ZrP2S8 [P-4n2] by r2SCAN+rVV10 -> number of electrons in occupied 4d states per Zr atom 2.7, number of electrons in occupied 3p states per P atom 2.8, number of electrons in occupied 3p states per S atom 4.4, centre of gravity of the occupied S 3p states with respect to the top of the valence band -2.92 eV
Au<sub>6</sub>Cu<sub>5</sub>Ni [Immm] by r²SCAN -> number of electrons in occupied 3d states per Ni atom 9.0, nickel 3d band centre (filled states only, Fermi level at zero) -0.99 eV, number of electrons in occupied 3d states per Cu atom 9.8, copper 3d band centre (filled states only, Fermi level at zero) -2.51 eV, number of electrons in occupied 5d states per Au atom 9.7, gold 5d band centre (filled states only, Fermi level at zero) -4.85 eV
CrF<sub>6</sub>FeIn [C2] by r2SCAN+U -> number of electrons in occupied 3d states per Fe atom 6.1, centre of gravity of the occupied Fe 3d states with respect to the top of the valence band -3.31 eV, number of electrons in occupied 5s states per In atom 1.9, centre of gravity of the occupied In 5s states with respect to the top of the valence band -1.56 eV, number of electrons in occupied 5p states per In atom 0.3, centre of gravity of the occupied In 5p states with respect to the top of the valence band -5.22 eV
LaPu<sub>2</sub>Rb<sub>3</sub>S<sub>6</sub> [C2/m] by r2SCAN+rVV10 -> number of electrons in occupied 4p states per Rb atom 6.0, centre of gravity of the occupied Rb 4p states with respect to the top of the valence band -11.44 eV, number of electrons in occupied 5d states per La atom 1.7, number of electrons in occupied 4f states per La atom 0.2, centre of gravity of the occupied La 4f states with respect to the top of the valence band -2.19 eV, number of electrons in occupied 6d states per Pu atom 2.0
AlAu<sub>3</sub>V [P-1] by r²SCAN -> number of electrons in occupied 3d states per V atom 3.9, vanadium 3d band centre (filled states only, Fermi level at zero) -1.33 eV, number of electrons in occupied 5d states per Au atom 9.6, gold 5d band centre (filled states only, Fermi level at zero) -5.30 eV, number of electrons in occupied 3p states per Al atom 2.5, aluminum 3p band centre (filled states only, Fermi level at zero) -4.83 eV
Au<sub>4</sub>Ga<sub>4</sub>La<sub>3</sub> [Immm] by r²SCAN -> number of electrons in occupied 4s states per Ga atom 1.3, gallium 4s band centre (filled states only, Fermi level at zero) -6.36 eV, number of electrons in occupied 4p states per Ga atom 2.3, gallium 4p band centre (filled states only, Fermi level at zero) -2.67 eV
C<sub>11</sub>H<sub>15</sub>Cl<sub>2</sub>N<sub>2</sub>O<sub>3</sub>Re [P2<sub>1</sub>] by r2SCAN+rVV10 -> number of electrons in occupied 2p states per C atom 2.7, centre of gravity of the occupied C 2p states with respect to the top of the valence band -5.63 eV, number of electrons in occupied 2p states per O atom 4.6, centre of gravity of the occupied O 2p states with respect to the top of the valence band -4.83 eV, number of electrons in occupied 3p states per Cl atom 5.5, centre of gravity of the occupied Cl 3p states with respect to the top of the valence band -2.99 eV
Br<sub>4</sub>Cs<sub>2</sub>I<sub>2</sub>Ti [I4/mmm] by r2SCAN+rVV10 -> number of electrons in occupied 5p states per Cs atom 6.0, centre of gravity of the occupied Cs 5p states with respect to the top of the valence band -7.14 eV, number of electrons in occupied 3d states per Ti atom 2.5, centre of gravity of the occupied Ti 3d states with respect to the top of the valence band -2.62 eV, number of electrons in occupied 5p states per I atom 5.4, centre of gravity of the occupied I 5p states with respect to the top of the valence band -1.20 eV
Ba2Zn3Ge5 [Ibam] by r²SCAN -> number of electrons in occupied 5p states per Ba atom 6.0, barium 5p band centre (filled states only, Fermi level at zero) -13.89 eV, number of electrons in occupied 3d states per Zn atom 10, zinc 3d band centre (filled states only, Fermi level at zero) -7.66 eV, number of electrons in occupied 4s states per Ge atom 1.7, germanium 4s band centre (filled states only, Fermi level at zero) -8.42 eV
F<sub>9</sub>Ni<sub>2</sub>SrTl<sub>3</sub> [P-3m1] by r2SCAN+U -> number of electrons in occupied 2p states per F atom 5.7, centre of gravity of the occupied F 2p states with respect to the top of the valence band -2.77 eV
Ca2LaGa3 [Cmmm] by r²SCAN -> number of electrons in occupied 5d states per La atom 2.3, lanthanum 5d band centre (filled states only, Fermi level at zero) -2.09 eV, number of electrons in occupied 4f states per La atom 0.2, lanthanum 4f band centre (filled states only, Fermi level at zero) -1.07 eV, number of electrons in occupied 4s states per Ga atom 1.4, gallium 4s band centre (filled states only, Fermi level at zero) -5.91 eV
Er$_{5}$Ge$_{3}$C [P6$_{3}$/mcm] by r²SCAN -> number of electrons in occupied 5d states per Er atom 2.0, number of electrons in occupied 4s states per Ge atom 1.4, germanium 4s band centre (filled states only, Fermi level at zero) -8.17 eV, number of electrons in occupied 4p states per Ge atom 3.2, germanium 4p band centre (filled states only, Fermi level at zero) -1.93 eV, number of electrons in occupied 2p states per C atom 3.3